Simulation summary

Compound	Symmetry	Case	Functional	DOS within ~0.4 eV of EF [states/eV per atom]
HfZrSiGe	Pmma	with the lattice vectors of HfTiSiGe	r2SCAN meta-GGA	0.384